First-principles data

Calculations on GaGe2Sb (R3m) with DFT (r2SCAN) yield a volume of 25.9 Å³/atom.

With DFT (r2SCAN), we obtain for Al3AsLi2S4 (I-4m2) a magnetic moment of 0.00 Bohr magnetons per atom.

Calculations on Cu5MnO4 (C2/m) with r2SCAN+U yield a ΔE_f of -0.89 eV/atom.

Calculations on ordered NiSb0.5P0.5 (P21/c) with r2SCAN+rVV10 yield a magnetic moment of 0.00 Bohr magnetons per atom.

With G₀W₀@HSE06, we obtain for B2FeO6V (R-3) (start: HSE06) a G₀W₀(HSE06) fundamental gap of 3.12 eV, a smallest same-spin direct gap from G0W0 on top of HSE06 of 3.29 eV, an exchange splitting of the conduction band minimum from G0W0 on top of HSE06 of 1.94 eV and a valence band edge spin splitting (HSE06+G0W0) of 1.58 eV.

Calculations on C4CrSc3 (P63/mmc) (double counting: fixed, bands: r2scan, kelvin: 600) with r2SCAN+DMFT at 600 K with a fixed double counting, paramagnetic yield a calculated paramagnetic-phase band gap from dynamical mean-field theory of 0.0 eV, a DMFT quasiparticle mass enhancement m*/m_b of 1.41, a Sommerfeld coefficient γ per formula unit from DMFT of 15.5 mJ/(mol K²) and a largest instantaneous local magnetic moment along one axis from DMFT of 1.94 μB.

Calculations on Au3O6Y (Pmmn) with r2SCAN+rVV10 yield a volume of 13.9 Å³/atom.

With DFT (r2SCAN), we obtain for Ga2IrO6 (P312) a B_0 of 204 GPa.

Calculations on Mg2Ni5Mn4Al2Ge5O24 (P1) with DFT (r2SCAN) yield a volume of 10.3 Å³/atom.

With r2SCAN0, we obtain for cristobalite-like BO4P a ΔE_f of -2.56 eV/atom.

Calculations on FeMnN2 (P-4m2) with DFT (r2SCAN) yield a maximum atomic magnetic moment μ_max of 3.21 μB, a magnetization of 0.27 T and an absolute value of the spin polarization at E_F of 86 %.

Calculations on Li5NaS3 (Imm2) with r2SCAN+rVV10 yield a density of 1.71 g cm⁻³, an E_hull (compound itself excluded from the hull) of 40 meV per atom and a cohesive energy of 3.49 eV/atom.

Calculations on Cu3O5Ru (P2/m) with DFT (r2SCAN) yield a magnetic moment of 0.00 Bohr magnetons per atom.

Calculations on AgSiTa3 (Pc) with DFT (r2SCAN) yield a ΔE_f of -0.27 eV/atom.

Calculations on CoCrIrPdPtZn3 (P4mm) with DFT (r2SCAN) yield a magnetic moment of 0.41 Bohr magnetons per atom.

Calculations on CuP2PdV (P21/m) with r2SCAN+rVV10 yield a ΔE_f of -0.48 eV/atom.

With the RPA on formation and cohesion (on r2SCAN's orbitals), we obtain for Sn2SrZn2 (P21/m) (remark: from white Sn) a RPA energy of formation ΔE_f of -0.43 eV/atom.

Calculations on As3InPd3 (P63/mmc) with r2SCAN+rVV10 yield a calculated VBM–CBM gap of 0.00 eV.

Calculations on GaPdPt2 (I4/mmm) with DFT-PBEsol yield a magnetic moment of 0.00 Bohr magnetons per atom.

Calculations on AgCuO4Y2 (P-1) with DFT (r2SCAN) yield a magnetic moment of 0.00 Bohr magnetons per atom.

With DFT (r2SCAN), we obtain for KAg2F6 (P4/m) a volume of 16.8 Å³/atom.

With r2SCAN+rVV10, we obtain for CaSn3Te4 (Pm-3m) a density of 5.89 g cm⁻³, an E_hull (compound itself excluded from the hull) of 7 meV per atom and a cohesive energy of 3.52 eV/atom.

With DFT (r2SCAN), we obtain for HfO5Pd2 (P21) a magnetic moment of 0.00 Bohr magnetons per atom.

With r2SCAN+rVV10, we obtain for YMgCuAs2 (P3m1) a volume of 20.3 Å³/atom.